Computed values

With AM05, we obtain for a (110)-oriented tetragonal ZrTa2Nb3 surface [P4/mmm, tetragonal] (slab thickness = 4.7 Å) (remark: doubtful) a DOS near EF (about ±0.2 eV) of 1.365 states/eV per atom.